Calculated properties

Crystal & Space group & Case & Method & Remark & Electron effective mass [m₀] & observed \\
\hline
cubic perovskite BiAlO3 & - & at 5 GPa & AM05 & - & 0.19 & - \\
Sr3Si2P4 & C2/c, #15 & - & LDA & - & 0.40 & - \\
Sn3SiO8 & Cmmm, #65 & under biaxial strain of +3% in the (100) plane, other dimensions fixed & GLLB-SC & - & 0.24 & - \\
YScO3 & P3m1 & on the lattice of LaScO3 & PBEsol & - & 0.96 & - \\
Y2La4O9 & C2/m, #12 & - & PBEsol & - & 1.22 & - \\
YIn2AlO6 & R3 & - & PBEsol & - & 0.30 & - \\
MgSiN2 & P3m1 & - & PBEsol & - & 0.28 & - \\
MgZnSn2O6 & R3 & - & PBE & - & 0.21 & - \\
baddeleyite-type titanium(IV) oxide & - & (001) biaxial strain, ε = -0.8% & PBEsol & - & 1.79 & unstrained TiO2 (anatase, I41/amd): electron mass 1 m_e (smallest effective mass, slightly oxygen-deficient) \\
19H-carborundum & P3m1, #156 & - & PBEsol & - & 0.41 & SiC (α, wurtzite, P63mc): electron mass 0.6 m_e \\
Cs2O (cesium monoxide) & R-3m, #166 & - & revPBE+D3(BJ) & doubtful: it relaxed to a cell whose proportions differ from the given one's by over 8% & 0.37 & - \\
cubic perovskite caesium germanium chloride & - & - & r2SCAN & - & 0.17 & - \\
CdS (cadmium(II) sulfide) & P63mc, #186 & - & r2SCAN & - & 0.15 & CdS (wurtzite, P63mc): electron mass 0.208 m_e \\
Zn4HgS5 & R3m, #160 & - & r2SCAN & - & 0.17 & - \\
Mo4S3Se4Te & P3m1, #156 & - & LDA & - & 0.58 & - \\
BiNa3Se3 & P213, #198 & at 2 GPa & r2SCAN & - & 0.85 & - \\
Ag2CsCl3 & Cmcm, #63 & - & r2SCAN & - & 0.48 & - \\
periclase (magnesium monoxide) & - & (001) biaxial strain, ε = -0.8% & PBE & - & 0.34 & - \\
Ga2SeS & - & ultrathin sheet, biaxial in-plane strain ε = +2% & r2SCAN & - & 0.20 & - \\
Pb2ZrTiO6 & I4/m & +2% biaxial strain in the (110) plane & PBEsol & doubtful & 0.88 & - \\
GeSi5N8 & I-4, #82 & - & r2SCAN & - & 0.69 & - \\
Cd2SeSO8 & Pm, #6 & (001) biaxial strain, ε = +2% & PBE & - & 0.39 & - \\
Re3S4Cl & P-1, #2 & - & PBE+D3(BJ) & doubtful & 1.21 & - \\
GeSi3O8 & C2, #5 & - & PBE & - & 0.66 & - \\